Computed values

Calculations on a defect pair of a H interstitial defect and substitutional N on the O site in monoclinic hafnium dioxide (charge 0, at a 3-fold site of O, C1 symmetry, atom: the defect's H, with 1 N and 2 Hf as neighbours) with DFT-r2SCAN yield a single-atom spring constant k_max along the stiffest direction with all other atoms clamped of 39.9 eV/Å², an intermediate principal value of the onsite force-constant tensor Φii (all other atoms clamped) of 2.86 eV/Å², an on-site IFC (softest axis, other atoms fixed) of 1.65 eV/Å² and a harmonic ZPE(H) − ZPE(D) of 85 meV. With r2SCAN+rVV10, we obtain for SiF4 adsorbed on bare θ-TaN(0001), ending in Ta (coverage 1.12 per nm², intact) (remark: this method missed its lab check; the surface is metastable, as it has a lower form; at best metastable, as a reacted form is lower in r2SCAN+rVV10) an electronic adsorption energy ΔE_ads, exothermic negative of -1.23 eV. With binary-encounter-Bethe (BEB) theory on Hartree-Fock orbitals with an ωB97M-V threshold, we obtain for gaseous Al(NMe2)2 (name: bis(dimethylamido)aluminium) (remark: not checked against measurements) a maximum total electron-impact ionization cross section of 18.7 Å² and an electron energy at the ionization cross section maximum of 72 eV. Calculations on Ta(NMe2)5 adsorbed on amorphous InGaZnO4 with 6.9 OH per nm² (molecular adsorption, coverage 0.86 nm⁻²) with RPBE-D3//r2SCAN+rVV10 (remark: not checked against measurements; one small patch, and a learned potential made the glass; the surface is metastable, as it has a lower form; at best metastable, as a reacted form is lower in r2SCAN+rVV10) yield an electronic adsorption energy ΔE_ads, exothermic negative of -1.62 eV. With PBEsol + transition-state theory with r2SCAN vibrations, we obtain for the Al adatom on Al/Sc-terminated L12 Al3Sc(211) (ideal cut, lowest-energy termination) (remark: the same calculation in r2SCAN missed its lab check on pure metals' adatoms) a lg D_defect (D in cm²/s, 300 °C, along [01-1]) of -6.5, a lg(δD) for surface mass transport parallel to [01-1], δD in cm³/s, T = 100 °C, stoichiometric crystal of -21.5, a lg(δD) for surface mass transport parallel to [01-1], δD in cm³/s, T = 300 °C, stoichiometric crystal of -17.1 and a lg(δD) for surface mass transport parallel to [01-1], δD in cm³/s, T = 400 °C, stoichiometric crystal of -15.8. Calculations on a Zn atom (bonded to 3 O at 1.85 to 1.98 Å) in amorphous Ga-Zn-O with Ga:Zn = 1:5 (sample 2, generated by quenching, no defect introduced) with HSE06 on r2SCAN geometries (remark: such values missed their lab check; a learned potential made the glass) yield a ⁶⁷Zn quadrupolar coupling constant C_Q of 50.3 MHz. With DFT-HSE06, we obtain for a vacancy on the Si sublattice in 3C-carborundum (minimum-energy configuration at every charge state) (remark: the same atoms are lower as another defect; not checked against measurements) a variation in defect formation energy with Fermi level at the top of the valence band, charge state +1, isotropic volume change of -1.5% of 68 meV, a variation in defect formation energy with Fermi level at the top of the valence band, charge state +1, isotropic volume change of +1.5% of -81 meV, a strain-induced change in formation energy of the defect in charge state +1 with the Fermi level at the valence band maximum, most favourable orientation, (001) biaxial strain of -2% of 116 meV, a strain-induced shift in formation energy for the lowest-energy defect orientation, uniaxial stress along [110], -1% strain, q = +1, EF = E_VBM of 72 meV and a strain-induced shift in formation energy for the lowest-energy defect orientation, uniaxial stress along [110], +1% strain, q = +1, EF = E_VBM of -29 meV. Calculations on Cl on Bi's site in free-standing monolayer BiOCl with rev-vdW-DF2 (remark: such values missed their lab check) yield a (2+/0) CTL above the VBM of 0.10 eV, a (2+/0) CTL below the CBM of 2.66 eV and an absolute (+2/0) transition level (vacuum level = 0) of -7.56 eV. Calculations on substitutional N on the Se site in freestanding 2H-WSe2 monolayer with rev-vdW-DF2 (remark: not checked against measurements) yield a zero-charge defect formation energy, reservoirs N2 gas and elemental solid Se of 1.03 eV. With DFT-HSE06, we obtain for substitutional Cu on the Si site in zincblende Si0.5Ge0.5 (F-43m, cubic) (ordered alloy, lowest-energy configuration for each charge state) (remark: not checked against measurements) a relaxation volume for q = -2, EF at the VBM of -0.2 Å^3, a relaxation volume in charge state -2 with the Fermi level at the conduction band minimum of 5.4 Å^3, a biaxial strain coefficient of the defect formation energy ((001) plane, tensile positive), lowest value over all orientations, charge state -2, Fermi energy at the valence-band edge of -71 meV/%, a max. slope of formation energy vs. (001) biaxial tensile strain across orientational variants of the defect, q = -2, EF = VBM of 38 meV/%, a minimum ∂E_form/∂ε over orientations, uniaxial tension along [110] with lateral relaxation, charge state -2, Fermi level at Ev of -34 meV/% and a formation energy change per unit tensile strain under [110] uniaxial stress, highest value over orientations, q = -2, EF at the valence band maximum of 18 meV/%. Calculations on a defect pair of a H interstitial defect and substitutional C on the O site in alpha-quartz silicon dioxide (P3221, trigonal) (charge +1, C1 symmetry, local vibrational mode: the only one, mainly a stretch of C-H) with PBEsol at r2SCAN's lattice yield a harm. freq. of 3007 cm⁻¹. Calculations on CH3N(CH2)CH3 adsorbed on Ni-terminated δ-Ni2Si(100) (axes b < a < c) with rev-vdW-DF2 yield a Bader charge on the adsorbate (net) of -0.06 e, an adsorption-induced work function shift Δφ for a surface area of 1.05 nm² per adsorbate of -0.97 eV and an ω_max of the adsorbate (harmonic) of 3031 cm⁻¹. Calculations on Zr(CH3)2Cp adsorbed on Si-terminated ZrSi2(021) (axes c < a < b) with rev-vdW-DF2 (remark: this method missed its lab check) yield an E_f [reference phases: Zr(s), CH4(g), H2(g)] of 4.32 eV. With harmonic transition-state theory on RPBE//rev-vdW-DF2, we obtain for CH3CHC_ads → CH2CHC_ads + H_ads on silicon-terminated TaSi2(10-12) (remark: the surface itself rearranges) a 300 °C reverse rate constant per site at unit coverages, log10(k/s⁻¹) of 6.7. With DFT (LDA), we obtain for orthorhombic (oIII, Pca2_1) Hf0.75Zr0.25O2 with 3.12% of its oxygen sites left vacant without charge compensation (stress-free, one SQS (Hf24Zr8O62), homogeneous switching, polar layers become spacers and spacers become polar) (remark: not checked against measurements; an electronic state is unsure) an energy offset of the reversed-polarization state from the starting state, without dopant migration of 14.1 meV per formula unit. Calculations on an isolated pair of neutral O and Re atoms (lowest electronic state found, head-on collision, by centre-of-mass energy) with scalar-relativistic PBE0 (remark: not checked against measurements; lacks spin-orbit coupling, which matters here) yield a classical turning point at 1 eV of 1.315 Å, a classical turning point at 3 eV of 1.279 Å, a classical turning point at 10 eV of 1.194 Å, a classical turning point at 30 eV of 1.059 Å and a classical turning point at 100 eV of 0.864 Å.